Computed values

Q: What does r²SCAN give for MgZnTe2 (space group R3m) (biaxially strained by +1.5% in the (0001) plane, cell otherwise fixed)?
A: The average nearest-neighbor distance is 2.711 Å, the shortest Zn–X distance (X in the first shell) is 2.669 Å and the longest Zn–X distance (X = first-shell neighbor) is 2.728 Å.